Computed values

Compound	Case	Functional	Remark	Core-level Ge 3d5/2 binding energy (from the vacuum level of the adsorbate-free surface, calibrated to one measured line) [eV]	Core-level Ge 3d5/2 binding-energy shift (relative to the substrate's own line) [eV]
bare Ge(100), with buckled dimers (p(2×2))	surface Ge atom (bonded to 3 Ge, and to C of the adsorbate; 0.3 Å below the adsorbate-free surface's top heavy atom; Ge-Ge 2.47 to 2.57 Å, Ge-adsorbate C 1.99 Å) beside the adsorbed product of the step ZnEt* → Zn* + Et* (earlier: ZnEt2 dissociates at its bond to Et), coverage 0.78 per nm²	PBEsol ΔSCF on r²SCAN+rVV10 geometries	its lab check passed, but had no case like this; a 3p hole stands in for the 3d one; the product may have lower forms	33.64	-0.19